Simulation summary

When InGa$_3$P$_4$ (Amm2) is calculated with r²SCAN, the ΔE$_f$ is -0.5 eV atom⁻¹.
When Ba$_2$InSbO$_6$ (Fm$\bar{3}$m) is calculated with LAK, the ΔE$_f$ is -2.5 eV atom⁻¹.
We ran HSE06 on Rh5Sn (R32) (remark: doubtful: it includes the strain energy of another functional's geometry) and found that its ΔE$_f$ is -0.2 eV atom⁻¹.
We ran r²SCAN+SOC on CaMg2PdPt (Cmcm) (remark: doubtful: it includes the strain energy of another functional's geometry) and found that its ΔE$_f$ is -0.7 eV atom⁻¹.
We ran BLYP on Ca2BiIO6 (R3) (remark: doubtful: it includes the strain energy of another functional's geometry) and found that its ΔE$_f$ is -1.6 eV atom⁻¹.
When Rb$_2$Pt$_3$Se$_4$ (Fmmm) is calculated with HSE06, the ΔE$_f$ is -0.9 eV atom⁻¹.
When Hf2CN4 (P-3m1) is calculated with r²SCAN, the ΔE$_f$ is -1.3 eV atom⁻¹.
When Sr2IrH5 (I4mm) is calculated with MS1, the ΔE$_f$ is -0.6 eV atom⁻¹.
When K$_2$HgBr$_3$Cl (Cm) is calculated with LDA (remark: doubtful: it includes the strain energy of another functional's geometry), the ΔE$_f$ is -1.4 eV atom⁻¹.
We ran vdW-DF-C09 on LaYAuPd (F-43m) (remark: doubtful: it includes the strain energy of another functional's geometry) and found that its ΔE$_f$ is -0.8 eV atom⁻¹.
We ran RPA@r²SCAN on Ba2AlAsO6 (Fm-3m) and found that its ΔE$_f$ is -2.6 eV atom⁻¹.
When BaIBr (Pnma) is calculated with PET-OMat-S (machine-learned potential), the ΔE$_f$ is -2.2 eV atom⁻¹.
When Zr$_4$MgSn (I422) is calculated with PET-OMat-S (machine-learned potential), the ΔE$_f$ is -0.1 eV atom⁻¹.
We ran r²SCAN on W$_5$Ru$_3$ (P4/mmm) and found that its ΔE$_f$ is 0.3 eV atom⁻¹.
When Ca$_2$La$_2$Al$_3$GaSi$_4$ (Cm) is calculated with HSE06, the ΔE$_f$ is -0.6 eV atom⁻¹.
When L12 CrPd3 (Pm-3m) is calculated with PET-OMat-S (machine-learned potential) (remark: not the ground state), the ΔE$_f$ is -0.1 eV atom⁻¹.